First-principles data

1. Ti4AgCu3Al4 (space group Amm2), Al_{Ti}× defect (next to 1 Ag, 5 Al, 6 Cu and 4 Ti), 36-atom cell: HSE06 electronic DOS in a window of about ±0.4 eV centered on the Fermi energy 0.380 states/eV per atom, spin polarization around the Fermi energy 3.61 %, largest local spin magnetic moment μ_spin 1.294 μ_B
2. La2Zn3AlGe4 (space group C222): LDA electronic DOS in a window of about ±0.4 eV centered on the Fermi energy 0.413 states/eV per atom
3. BaFeNiP2 (space group Imm2), Cs_{Ba} defect, 1 in 6: GGA-PBEsol electronic DOS in a window of about ±0.4 eV centered on the Fermi energy 0.647 states/eV per atom, total spin moment per cell 0.000 μ_B, largest local spin magnetic moment μ_spin 1.033 μ_B
4. NiAs-type aluminum arsenide (space group P63/mmc), Se_{Al} defect, 1 in 18: HISS electronic DOS in a window of about ±0.4 eV centered on the Fermi energy 0.134 states/eV per atom
5. VMoGe4 (space group Cmme): BEEF-vdW electronic DOS in a window of about ±0.4 eV centered on the Fermi energy 0.399 states/eV per atom
6. ZrTe (zirconium monotelluride) (space group P-6m2), Ti_{Zr} defect, 1 in 18: SG4 electronic DOS in a window of about ±0.4 eV centered on the Fermi energy 0.300 states/eV per atom
7. TiCu6Al6 (space group C2/m), Pb substituting for Al (site 2 of 3), 1 in 12: r²SCAN electronic DOS in a window of about ±0.4 eV centered on the Fermi energy 0.297 states/eV per atom
8. SrYCr2O8 (space group I-4m2), neutral Cr vacancy (site 1 of 2), 36-atom cell: GGA-PBEsol electronic DOS in a window of about ±0.4 eV centered on the Fermi energy 0.166 states/eV per atom
9. BaAu2GaAl (space group Cmme): HSE12s electronic DOS in a window of about ±0.4 eV centered on the Fermi energy 0.488 states/eV per atom
10. WPt6Au (space group P4/mmm), Pt_{W}× defect, 32-atom cell: GGA-PBEsol electronic DOS in a window of about ±0.4 eV centered on the Fermi energy 0.864 states/eV per atom
11. TiCoSi (space group P31m), W_{Si} defect (next to 6 Co and 3 Ti), 1 in 9: HSE06 electronic DOS in a window of about ±0.4 eV centered on the Fermi energy 0.352 states/eV per atom
12. NiPtBi2O8 (space group P2/m), Ni_{Bi}× defect, 24-atom cell: HSE06 electronic DOS in a window of about ±0.4 eV centered on the Fermi energy 0.058 states/eV per atom, spin polarization around the Fermi energy 49.68 %, total spin moment per cell 2.998 μ_B, largest local spin magnetic moment μ_spin 1.639 μ_B
13. L12 TiPt3 (space group Pm-3m), Sc_{Pt} defect, 1 in 24: HSE12s electronic DOS in a window of about ±0.4 eV centered on the Fermi energy 0.454 states/eV per atom
14. ScZr2In3 (space group Cmmm): GGA-PBEsol electronic DOS in a window of about ±0.4 eV centered on the Fermi energy 0.804 states/eV per atom
15. SrRhPF (space group P4/nmm), In_{Rh} defect, 1 in 8: r²SCAN electronic DOS in a window of about ±0.4 eV centered on the Fermi energy 0.352 states/eV per atom
16. PtTe (space group R-3m), Ca substituting for Pt, 3.85% Ca: LDA electronic DOS in a window of about ±0.4 eV centered on the Fermi energy 0.485 states/eV per atom
17. L12 Pt3Ag (space group Pm-3m): optB88-vdW electronic DOS in a window of about ±0.4 eV centered on the Fermi energy 0.922 states/eV per atom
18. MnFe5Ni4 (space group Pmmm): LDA (remark: doubtful) electronic DOS in a window of about ±0.4 eV centered on the Fermi energy 1.136 states/eV per atom, spin polarization around the Fermi energy -10.41 %, largest local spin magnetic moment μ_spin 2.394 μ_B
19. LaMoO4 (space group C2/c): HSE06 electronic DOS in a window of about ±0.4 eV centered on the Fermi energy 0.006 states/eV per atom, largest local spin magnetic moment μ_spin 0.545 μ_B
20. Ti5CN4 (space group I4/mmm), v_{C}× defect, 50-atom cell: r²SCAN electronic DOS in a window of about ±0.4 eV centered on the Fermi energy 0.393 states/eV per atom
21. Ba5Zn4Cd2 (space group Amm2): GGA-PBEsol electronic DOS in a window of about ±0.4 eV centered on the Fermi energy 0.846 states/eV per atom, enthalpy of mixing ΔH_mix from the P-6m2 end members Ba5Zn6 and Ba5Cd6 -5.688 meV per atom
22. Ti5MnIr6 (space group Immm), v_{Ir}× defect (13-fold site), 24-atom cell: GGA-PBEsol electronic DOS in a window of about ±0.4 eV centered on the Fermi energy 0.658 states/eV per atom, spin polarization around the Fermi energy -8.02 %, total spin moment per cell 2.224 μ_B, largest local spin magnetic moment μ_spin 1.861 μ_B
23. Ti3Pd5 (space group P4/mmm), Cd_{Pd} defect (next to 2 Pd and 8 Ti), 1 in 20: r²SCAN+D3(BJ)-ATM electronic DOS in a window of about ±0.4 eV centered on the Fermi energy 0.679 states/eV per atom
24. Zr6AgIn (space group Pm-3): HSE06 electronic DOS in a window of about ±0.4 eV centered on the Fermi energy 0.730 states/eV per atom
25. Mo2Ir3Rh3 (space group P-6m2), neutral Mo vacancy (site 2 of 2), 24-atom cell: r²SCAN+rVV10+SOC electronic DOS in a window of about ±0.4 eV centered on the Fermi energy 0.679 states/eV per atom
26. Y4AsPSe2 (space group P2/m), Se_{As}× defect, 32-atom cell: r²SCAN electronic DOS in a window of about ±0.4 eV centered on the Fermi energy 0.327 states/eV per atom
27. Hf2TaSe4Te2 (space group P3m1), v_{Se}× defect (site 2 of 4), 36-atom cell: r²SCAN electronic DOS in a window of about ±0.4 eV centered on the Fermi energy 0.407 states/eV per atom
28. WMn2Ga (space group Fm-3m), v_{Mn}× defect, 32-atom cell: rVV10 electronic DOS in a window of about ±0.4 eV centered on the Fermi energy 0.842 states/eV per atom, spin polarization around the Fermi energy -51.08 %, total spin moment per cell 8.18 μ_B, largest local spin magnetic moment μ_spin 1.510 μ_B
29. Zr5Ni4Al (space group P4/m), Nb_{Zr} defect (4-fold site), 1 in 15: LDA electronic DOS in a window of about ±0.4 eV centered on the Fermi energy 0.848 states/eV per atom
30. TaNb14Sn (space group P4/mmm), v_{Nb}× defect (site 2 of 5), 32-atom cell: HSE06 electronic DOS in a window of about ±0.4 eV centered on the Fermi energy 0.834 states/eV per atom
31. 1T-silicon ditelluride, Se_{Si} defect, 25% Se: r²SCAN electronic DOS in a window of about ±0.4 eV centered on the Fermi energy 0.341 states/eV per atom
32. Ca2RuZn3 (space group R-3m): r²SCAN+rVV10+SOC electronic DOS in a window of about ±0.4 eV centered on the Fermi energy 0.467 states/eV per atom